Computed values

a shorted capacitor of wurtzite Al0.67Sc0.33N (0001) between Ti-ended TiN(111) electrodes (8 cation planes thick, ordered alloy with zigzag chains of the rarer cation, rock-salt TiN strained to fit the film, abrupt single-domain model, with Pt in place of the metal of the electrode's first plane at its top interface, polarized away from the top interface) was studied in LDA on r2SCAN+rVV10 geometries (remark: not checked against measurements; the electrode is strained by up to 5.6%; an electrode reconstructed), where its change in the top-interface n-type Schottky barrier height relative to the unmodified interface equals 0.85 eV.

Within r2SCAN+rVV10, a short-circuited Pt(111)/wurtzite Al0.67Sc0.33N(0001)/Pt(111) capacitor (8 cation planes, ordered alloy with zigzag chains of the minority cation, fcc Pt strained to the film, abrupt single-domain model, first metal plane of the top electrode replaced by Mo, polarization pointing toward the top interface) (remark: not checked against measurements; an electrode reconstructed) is found to have a change in the top-interface n-type Schottky barrier height relative to the unmodified interface of -0.73 eV.